DFT results

MoOF2 adsorbed on Mo(321)
functional: detailed balance with unit sticking on r2SCAN+rVV10//rev-vdW-DF2
remark: the same calculation in rev-vdW-DF2 missed its lab check on binding energies; some starts fell apart, so it may be short-lived
log10 of the desorption rate constant in s⁻¹ (200 °C): -41.8
log10 of the desorption rate constant in s⁻¹ (300 °C): -31.2
log10 of the desorption rate constant in s⁻¹ (400 °C): -23.8